Computed values

LuCuSi (P63/mmc), (0001)-oriented surface, outermost layer CuSi, subsurface Lu | DFT-r2SCAN | vacuum work function 5.0 eV
CrRhAs (P-62m), (0001) surface, ending in Rh3As2 over Cr3As | DFT-r2SCAN | vacuum work function 5.0 eV
CsCl-type TiRu, (110)-oriented surface, outermost layer TiRu, subsurface TiRu | DFT-r2SCAN | vacuum work function 4.5 eV
SrPdSi (P213), (100) surface, ending in Pd over Sr | DFT-r2SCAN | vacuum work function 3.2 eV